Simulation summary

α-cristobalite SiO2(101) surface with a single-silanol density of 4.9 nm⁻², bis(ethylbenzene)molybdenum adsorbed, lateral cell area: 1.63 nm² / transition-state theory on HSE06-D3(BJ)//r²SCAN+rVV10 (remark: not checked against measurements) / Ea(molecular desorption, 250 °C) in the Arrhenius rate law: 0.99 eV / log10(k_des/s⁻¹) for molecular desorption at 150 °C: 6.2 / log10(k_des/s⁻¹) for molecular desorption at 250 °C: 8.4 / log10(k_des/s⁻¹) for molecular desorption at 350 °C: 9.9 / log10(k_des/s⁻¹) for molecular desorption at 450 °C: 11.0
amorphous HfO2 with 6.7 OH per nm², HfCl4 adsorbed on a full inhibitor layer of trichloro(propyl)silane (bound by Si(nPr)Cl3 + H* → SiC3H7Cl2* + HCl; 2.5 per nm²), less one molecule per cell,, 1.19 nm² cell / transition-state theory on r²SCAN+rVV10 (remark: not checked against measurements; one patch of a glass that a learned potential made; with estimated vibrations) / Ea(molecular desorption, 250 °C) in the Arrhenius rate law: 1.88 eV / log10 of the pre-exponential factor for molecular desorption in s⁻¹ at 250 °C: 18.4 / log10(k_des/s⁻¹) for molecular desorption at 150 °C: -4.0 / log10(k_des/s⁻¹) for molecular desorption at 250 °C: 0.3 / log10(k_des/s⁻¹) for molecular desorption at 350 °C: 3.2